Computed values

Q: What does ωB97X give for InGa5P6 (P31m) (on the lattice of InGa5As6)?
A: The calculated band gap is 5.87 eV.

Q: What does DFT-PBEsol give for Cd₃S₂Se (#160) (remark: without LO-TO splitting)?
A: The top optical phonon is 291 cm-1.

Q: What does DFT-PBEsol give for Sr₃SSe₂ (#164) (0.5 GPa) (remark: without LO-TO splitting)?
A: The top optical phonon is 234 cm-1.

Q: What does MACE-MPA-0+D3(BJ) (machine-learned potential) give for In₂GaAlAs₃P (#8) (biaxial ε_∥ = -1%, (001) plane)?
A: The volume is 24.7 Å³/atom.